Computed values

PBEsol run on monoclinic ordered GeSe0.5Te0.5 in Cm, monoclinic, (010) surface, 6.1 Å thick film finished: electron affinity χ = 4.33 eV
PBE0@PBE run on ordered MoSe0.5STe0.5, two-dimensional (2D) nanosheet (remark: doubtful) finished: electron affinity χ = 2.98 eV